First-principles data

Task: estimate the RPBE on r²SCAN geometries result for an Au_{Si} center in hexagonal tantalum disilicide (TaSi₂) (P6₂22) (chemical potentials bounded by the elemental phases or spontaneous vacancy formation, competing compounds not considered) (remark: not checked against measurements).
Answer: solution energy (Ta-rich, Au from bulk Au) 0.70 eV and solution energy (Si-rich, Au from bulk Au) 1.37 eV